Simulation summary

PBEsol ΔSCF on r²SCAN+rVV10 geometries gives an O atom (in C2H4O2; bonded to C, and to Si of the surface) of reacted acetic acid (turned into C3H7O2 (with CH3 from the slab, on Si)) on CH3-terminated amorphous SiO2 (4.1 Si-CH3 nm⁻²) (surface coverage 0.69 nm⁻²) (remark: its lab check passed, but had no case like this; one small patch, and a learned potential made the glass; other products may be lower) a core-level O 1s binding energy (from the vacuum level of the adsorbate-free surface, calibrated to one measured line) of 536.79 eV and a core-level O 1s binding-energy shift (relative to the substrate's own line) of -0.52 eV.

r²SCAN ΔSCF on r²SCAN+rVV10 geometries predicts that a surface O atom (bonded to 2 Hf, and to Hf of the adsorbate; 0.2 Å below the adsorbate-free surface's top heavy atom) beside intact adsorbed HfCl4 on fluorinated monoclinic HfO2(001), with 7.6 bridging F per nm² (coverage 0.95 per nm²) (remark: its lab check passed, but had no case like this; one of several forms of this termination; the surface is metastable, as it has a lower form) has a core-level O 1s binding energy (from the vacuum level of the adsorbate-free surface, calibrated to one measured line) of 536.55 eV, a core-level O 1s binding-energy shift (relative to the substrate's own line) of 0.11 eV, an initial-state part of the O 1s shift (relative to the substrate's own line) of -0.08 eV and a final-state (screening) part of the O 1s shift (relative to the substrate's own line) of 0.19 eV.